First-principles data

[r2SCAN+rVV10, with independent particles] zinc-blende GaBi, gap: HSE06: thickness for an optical density of 3 at 193 nm = 55 nm, film's refractive index n at 193 nm = 0.73, film's extinction coefficient k at 193 nm = 2.10
[PBEsol, with independent particles] Ti5Ga3O (P6_3/mcm, no. 193), gap: HSE06: thickness for an optical density of 3 at 193 nm = 45 nm, film's refractive index n at 193 nm = 1.78, film's extinction coefficient k at 193 nm = 2.37
[r2SCAN, with independent particles] Mo5As4 (I4/m, no. 87), gap: HSE06: thickness for an optical density of 3 at 193 nm = 40 nm, film's refractive index n at 193 nm = 1.87, film's extinction coefficient k at 193 nm = 2.66
[r2SCAN, with independent particles] PrMgPb (I4/mmm, no. 139), gap: HSE06: thickness for an optical density of 3 at 193 nm = 55 nm, film's refractive index n at 193 nm = 0.75, film's extinction coefficient k at 193 nm = 2.09
[r2SCAN, with independent particles] ordered Sr0.75Ca0.25Si2 (R32, no. 155), gap: HSE06: thickness for an optical density of 3 at 193 nm = 53 nm, film's refractive index n at 193 nm = 0.96, film's extinction coefficient k at 193 nm = 2.15
[r2SCAN, with independent particles] Mn2FeAl3 (P4/mmm), gap: HSE06: thickness for an optical density of 3 at 193 nm = 42 nm, film's refractive index n at 193 nm = 1.82, film's extinction coefficient k at 193 nm = 2.52
[r2SCAN, with independent particles] NbPt2 (Immm, no. 71), gap: HSE06: thickness for an optical density of 3 at 193 nm = 48 nm, film's refractive index n at 193 nm = 1.46, film's extinction coefficient k at 193 nm = 2.28
[r2SCAN+rVV10, with independent particles] chalcopyrite ZnSnAs2, gap: own: thickness for an optical density of 3 at 193 nm = 47 nm, film's refractive index n at 193 nm = 1.29, film's extinction coefficient k at 193 nm = 2.36